Crystal & Space group & Method & ε$_2$ at 3 eV excluding the intraband (Drude) term & ε$_2$ at 5 eV excluding the intraband (Drude) term \\
\hline
SnAl$_2$Pt$_2$RhY$_3$ & Amm2, No. 38 & r2SCAN & 13 & 8.9 \\
Pt$_2$IrRh & P4mm, No. 99 & r2SCAN & 14 & 4.2 \\